interstitial O at the Σ3 (112)[1-10] symmetric tilt grain boundary in L12 Al3Sc, one impurity atom per 1.64 nm²; DFT (PBEsol) (remark: not checked against measurements; the cut leaves faces that lie above the crystal's plain ones); Rice-Wang change in the work of separation per solute atom (negative if embrittling) (solute at its most stable site on either fracture surface) -1.23 eV
Cu in place of Mo at the MoSi₂(110) (tetragonal) / TiN(111) (N-terminated) coincidence interface, one impurity atom per 0.71 nm², near-coincidence match of 4:9 surface cells, in-plane rotation 0.1°, misfit accommodated by straining TiN 0.9% and 0.6%; RPBE (remark: the same calculation in r2SCAN missed its lab check; an idealized interface, with no sites tried inside the TiN; the fracture surfaces are metastable); Rice-Wang change in the work of separation per solute atom (negative if embrittling) (solute on the MoSi2 fracture surface) -1.56 eV
Ti segregated at the Σ5 (210)[001] symmetric tilt grain boundary in bcc W, one impurity atom per 0.90 nm²; DFT (r2SCAN) (remark: only its sign was checked against measurements); Rice-Wang change in the work of separation per solute atom (negative if embrittling) (solute left where the cleavage finds it) -0.16 eV; change in the work of separation per area (solute left where the cleavage finds it) -0.03 J/m²
Mg-doped Rh Σ5 (310)[001] symmetric tilt grain boundary (fcc), one impurity atom per 0.91 nm²; DFT (r2SCAN) (remark: only its sign was checked against measurements); Rice-Wang change in the work of separation per solute atom (negative if embrittling) (solute at its most stable site on either fracture surface) -0.69 eV; change in the work of separation per area (solute at its most stable site on either fracture surface) -0.12 J/m²
platinum at the commensurate interface between Cu(111) and the Ta-terminated (0001) surface of trigonal Ta₂N, one impurity atom per 0.72 nm², near-coincidence match of 13:9 surface cells, in-plane rotation 13.9°, misfit accommodated by straining Ta₂N -1.2% and -1.2%; DFT (r2SCAN) (remark: this method missed its lab check; an idealized interface, with no sites tried inside the Ta2N; the conductor would break within itself first); Rice-Wang change in the work of separation per solute atom (negative if embrittling) (solute on the Ta2N fracture surface) -0.34 eV; change in the work of separation per area (solute on the Ta2N fracture surface) -0.08 J/m²
Br at the Σ9 symmetric tilt boundary with GB plane (114) and tilt axis [11̄0] in bcc Mo, one impurity atom per 0.84 nm²; RPBE (remark: only its sign in r2SCAN was checked against measurements); Rice-Wang change in the work of separation per solute atom (negative if embrittling) (solute left where the cleavage finds it) -3.90 eV
titanium substituted on an Si site at the coincidence interface of tetragonal MoSi₂(110) with Si-terminated 3C-polytype SiC(111), one impurity atom per 0.71 nm², near-coincidence match of 4:9 surface cells, in-plane rotation 0.1°, misfit accommodated by straining SiC -2% and -2.3%; DFT (PBEsol) (remark: the same calculation in r2SCAN missed its lab check; an idealized interface, with no sites tried inside the SiC); Rice-Wang change in the work of separation per solute atom (negative if embrittling) (solute on the MoSi2 fracture surface) 0.64 eV
P substituting for Al at the coincidence interface of RuAl(110) with O-terminated α-quartz SiO2(0001), one solute atom per 1.26 nm², matched at 10:6 surface cells, rotated by 0°, SiO2 strained by 1.1% and -1%; DFT (r2SCAN) (remark: this method missed its lab check; an idealized interface, with no sites tried inside the SiO2; the partner has distorted; may not be fully relaxed; the host has moments that may be an artifact; the interface was relaxed in a higher electronic state; the conductor would break within itself first; the fracture surfaces are metastable; the bare oxygen-rich face may have a lower form); Rice-Wang change in the work of separation per solute atom (negative if embrittling) (solute on the RuAl fracture surface) -0.16 eV; change in the work of separation per area (solute on the RuAl fracture surface) -0.02 J/m²
Mg at the metal/ceramic-type coincidence boundary joining Ir(111) to the Si-terminated (111) face of 3C-SiC, one impurity atom per 0.77 nm², near-coincidence match of 4:3 surface cells, in-plane rotation 30°, misfit accommodated by straining SiC 1.9% and 1.9%; DFT (PBEsol) (remark: the same calculation in r2SCAN missed its lab check; an idealized interface, with no sites tried inside the SiC; the conductor would break within itself first; includes a transfer of charge that parted faces wouldn't have); Rice-Wang change in the work of separation per solute atom (negative if embrittling) (solute on the SiC fracture surface) -0.21 eV
Al-for-Co substitution at the CSL interface of B20 CoSi(001) and TiN(111) (N-terminated), one impurity atom per 1.15 nm², near-coincidence match of 6:15 surface cells, in-plane rotation 0°, misfit accommodated by straining TiN 1.5% and -2.4%; DFT (r2SCAN) (remark: this method missed its lab check; an idealized interface, with no sites tried inside the TiN; r2SCAN probably overstates its magnetism; may not be fully relaxed; the host has moments that may be an artifact; the interface was relaxed in a higher electronic state); Rice-Wang change in the work of separation per solute atom (negative if embrittling) (solute on the CoSi fracture surface) 0.80 eV; change in the work of separation per area (solute on the CoSi fracture surface) 0.11 J/m²
Al-for-Si substitution at the coincidence interface of Ti(0001) on tetragonal MoSi₂(110), one solute per 0.71 nm² of interface, lattice-matched at 4:9 surface cells with a 0.1° twist, mismatch strain of 2.8% and 2.5% taken up by Ti; DFT (r2SCAN) (remark: this method missed its lab check; an idealized interface, with no sites tried inside the Ti; a lower structure may exist; the conductor would break within itself first); Rice-Wang change in the work of separation per solute atom (negative if embrittling) (solute on the MoSi2 fracture surface) -0.51 eV; change in the work of separation per area (solute on the MoSi2 fracture surface) -0.12 J/m²
interfacial Pd in the Rh(111)/Si₃N₄(0001) coincidence interface (beta polymorph of Si₃N₄), one impurity atom per 1.56 nm², near-coincidence match of 25:3 surface cells, in-plane rotation 30°, misfit accommodated by straining Si₃N₄ 2% and 2%; DFT (r2SCAN) (remark: this method missed its lab check; an idealized interface, with no sites tried inside the Si3N4; the host has moments that may be an artifact; the fracture surfaces are metastable); Rice-Wang change in the work of separation per solute atom (negative if embrittling) (solute on the Rh fracture surface) 0.06 eV; change in the work of separation per area (solute on the Rh fracture surface) 0.01 J/m²
Zn at the coincidence interface of Rh(111) with O-terminated α-quartz SiO2(0001), one solute atom per 0.81 nm², matched at 13:4 surface cells, rotated by 13.9°, SiO2 strained by -1.5% and -1.5%; RPBE (remark: the same calculation in r2SCAN missed its lab check; an idealized interface, with no sites tried inside the SiO2; the fracture surfaces are metastable; the bare oxygen-rich face may have a lower form); Rice-Wang change in the work of separation per solute atom (negative if embrittling) (solute on the Rh fracture surface) -0.35 eV
Ag at the Rh(111)/TiN(111) coincidence interface with Ti-terminated TiN, one impurity atom per 1.00 nm², near-coincidence match of 16:13 surface cells, in-plane rotation 13.9°, misfit accommodated by straining TiN -0.4% and -0.4%; DFT (PBEsol) (remark: the same calculation in r2SCAN missed its lab check; an idealized interface, with no sites tried inside the TiN; the conductor would break within itself first); Rice-Wang change in the work of separation per solute atom (negative if embrittling) (solute on the TiN fracture surface) -0.95 eV
Si located at the Σ5 (001) twist grain boundary of fcc Al, one impurity atom per 0.80 nm²; DFT (r2SCAN) (remark: only its sign was checked against measurements); Rice-Wang change in the work of separation per solute atom (negative if embrittling) (solute left where the cleavage finds it) -0.02 eV; change in the work of separation per area (solute left where the cleavage finds it) 0.00 J/m²
substitution of Si by Ru at the coherent interface formed by C54 TiSi₂(001) and the O-terminated (0001) surface of α-quartz SiO₂, one solute atom per 0.59 nm², matched at 1:1 surface cells, rotated by 0.1°, SiO₂ strained by -2.9% and -3.4%, with a the shortest axis and c the longest; DFT (PBEsol) (remark: the same calculation in r2SCAN missed its lab check; an idealized interface, with no sites tried inside the SiO2; may depend strongly on the coverage; the conductor would break within itself first; the fracture surfaces are metastable; the bare oxygen-rich face may have a lower form); Rice-Wang change in the work of separation per solute atom (negative if embrittling) (solute on the TiSi2 fracture surface) -0.39 eV
Mn substituting for Ni at the Σ5 (310)[001] symmetric tilt grain boundary in fluorite NiSi2, one solute atom per 0.92 nm²; DFT (r2SCAN) (remark: not checked against measurements; the fracture surfaces are metastable; the cut leaves faces that lie above the crystal's plain ones); Rice-Wang change in the work of separation per solute atom (negative if embrittling) (solute at its most stable site on either fracture surface) -0.02 eV; change in the work of separation per area (solute at its most stable site on either fracture surface) 0.00 J/m²; free-surface segregation energy from a substitutional site in bulk NiSi2 (negative if bound) (solute at its most stable site on either fracture surface) 0.57 eV
interfacial Mg in the Mo(110)/Si₃N₄(0001) coincidence interface (beta polymorph of Si₃N₄), one impurity atom per 1.05 nm², near-coincidence match of 15:2 surface cells, in-plane rotation 19.5°, misfit accommodated by straining Si₃N₄ 3.6% and 1.5%; RPBE (remark: the same calculation in r2SCAN missed its lab check; an idealized interface, with no sites tried inside the Si3N4; the fracture surfaces are metastable; the parted face has a broken bond, near which the guest sits; includes a transfer of charge that parted faces wouldn't have); Rice-Wang change in the work of separation per solute atom (negative if embrittling) (solute on the Si3N4 fracture surface) -2.53 eV
Ag at the Ru(0001)/TiN(111) coincidence interface with Ti-terminated TiN, one impurity atom per 1.01 nm², near-coincidence match of 16:13 surface cells, in-plane rotation 13.9°, misfit accommodated by straining TiN 0.3% and 0.3%; RPBE (remark: the same calculation in r2SCAN missed its lab check; an idealized interface, with no sites tried inside the TiN; the conductor would break within itself first); Rice-Wang change in the work of separation per solute atom (negative if embrittling) (solute on the Ru fracture surface) -1.40 eV
Ti in place of Mo at the MoSi₂(110) (tetragonal) / TaN(0001) (WC-type, Ta-terminated) coincidence interface, one impurity atom per 0.71 nm², near-coincidence match of 4:9 surface cells, in-plane rotation 0.1°, misfit accommodated by straining TaN 2.8% and 2.5%; RPBE (remark: the same calculation in r2SCAN missed its lab check; an idealized interface, with no sites tried inside the TaN; the conductor would break within itself first); Rice-Wang change in the work of separation per solute atom (negative if embrittling) (solute on the TaN fracture surface) 1.35 eV
F interstitial at the coincidence-lattice interface between tetragonal-phase MoSi₂(110) and Ru(0001), one solute per 1.24 nm² of interface, lattice-matched at 7:19 surface cells with a 4.2° twist, mismatch strain of 1.6% and 1.3% taken up by Ru; RPBE (remark: the same calculation in r2SCAN missed its lab check; an idealized interface, with no sites tried inside the Ru; the conductor would break within itself first); Rice-Wang change in the work of separation per solute atom (negative if embrittling) (solute on the Ru fracture surface) -3.38 eV
interstitial C at the Σ9 (221)[1-10] symmetric tilt grain boundary in fluorite CoSi2, one impurity atom per 1.27 nm²; RPBE (remark: not checked against measurements; it's nearly two separate defects in one place; on the faces it's nearly two separate defects); Rice-Wang change in the work of separation per solute atom (negative if embrittling) (solute at its most stable site on either fracture surface) -1.05 eV
Ni substituting for Al at the coincidence interface of Al₃Sc(111) with two sheets of graphene, 1 solute atom/0.87 nm², supercell matching 3:16 surface cells, rotation θ = 30°, ε(graphene) = 1.8%, 1.8%; RPBE+D4 (remark: the same calculation in r2SCAN missed its lab check; an idealized interface, with no sites tried inside the graphene); Rice-Wang change in the work of separation per solute atom (negative if embrittling) (solute on the Al3Sc fracture surface) 0.00 eV
Mo at the coherent interface of Ir(111) with Ru(0001), one solute atom per 0.77 nm², matched at 1:1 surface cells, rotated by 0°, Ru strained by 0.5% and 0.5%; DFT (PBEsol) (remark: the same calculation in r2SCAN missed its lab check; an idealized interface, with no sites tried inside the Ru; the conductor would break within itself first); Rice-Wang change in the work of separation per solute atom (negative if embrittling) (solute on the Ru fracture surface) 2.23 eV
fcc Cu Σ7 (321)[1̄11] symmetrical tilt boundary containing Ta, one impurity atom per 0.96 nm²; RPBE (remark: only its sign in r2SCAN was checked against measurements); Rice-Wang change in the work of separation per solute atom (negative if embrittling) (solute at its most stable site on either fracture surface) 0.15 eV
Ru-for-Si substitution at the (112)[11̄0] symmetric tilt grain boundary in WSi₂ with the C11b structure, one impurity atom per 0.82 nm²; RPBE (remark: not checked against measurements); Rice-Wang change in the work of separation per solute atom (negative if embrittling) (solute at its most stable site on either fracture surface) -0.03 eV
Mn at the coincidence interface of Ir(111) with two sheets of graphene, one solute atom per 0.83 nm², matched at 13:16 surface cells, rotated by 13.9°, graphene strained by -0.5% and -0.5%; rev-vdW-DF2 (remark: the same calculation in r2SCAN missed its lab check; an idealized interface, with no sites tried inside the graphene); Rice-Wang change in the work of separation per solute atom (negative if embrittling) (solute on the Ir fracture surface) 0.00 eV
manganese substituted on an Si site at the coincidence interface of tetragonal WSi₂(110) with Si-terminated 3C-polytype SiC(111), one impurity atom per 0.71 nm², near-coincidence match of 4:9 surface cells, in-plane rotation 0.2°, misfit accommodated by straining SiC -1.7% and -2.5%; RPBE (remark: the same calculation in r2SCAN missed its lab check; an idealized interface, with no sites tried inside the SiC); Rice-Wang change in the work of separation per solute atom (negative if embrittling) (solute on the WSi2 fracture surface) -0.42 eV
palladium at the coincidence interface joining Ru(0001) to β-Si₃N₄(0001), one impurity atom per 1.58 nm², near-coincidence match of 25:3 surface cells, in-plane rotation 30°, misfit accommodated by straining Si₃N₄ 2.6% and 2.6%; RPBE (remark: the same calculation in r2SCAN missed its lab check; an idealized interface, with no sites tried inside the Si3N4; the fracture surfaces are metastable); Rice-Wang change in the work of separation per solute atom (negative if embrittling) (solute on the Ru fracture surface) -0.07 eV
Zn-doped Ir Σ5 (310)[001] symmetric tilt grain boundary (fcc), one impurity atom per 0.94 nm²; DFT (PBEsol) (remark: only its sign in r2SCAN was checked against measurements); Rice-Wang change in the work of separation per solute atom (negative if embrittling) (solute at its most stable site on either fracture surface) -1.25 eV
interstitial F at the coincidence interface of C54 TiSi2(001) with N-terminated wurtzite AlN(000-1), one solute atom per 0.79 nm², matched at 4:9 surface cells, rotated by 0.1°, AlN strained by 2.5% and 1.9%, with a the shortest axis and c the longest; RPBE (remark: the same calculation in r2SCAN missed its lab check; an idealized interface, with no sites tried inside the AlN; the fracture surfaces are metastable; a lower, rearranged form on a fracture surface isn't counted; the conductor would break within itself first; includes a transfer of charge that parted faces wouldn't have); Rice-Wang change in the work of separation per solute atom (negative if embrittling) (solute on the AlN fracture surface) 0.79 eV
Bi at the coincidence-site interface formed by joining Cu(111) to Ti(0001), one solute per 0.66 nm² of interface, lattice-matched at 4:3 surface cells with a 30° twist, mismatch strain of -0.6% and -0.6% taken up by Ti; DFT (r2SCAN) (remark: this method missed its lab check; an idealized interface, with no sites tried inside the Ti; the conductor would break within itself first); Rice-Wang change in the work of separation per solute atom (negative if embrittling) (solute on the Ti fracture surface) -3.10 eV; change in the work of separation per area (solute on the Ti fracture surface) -0.75 J/m²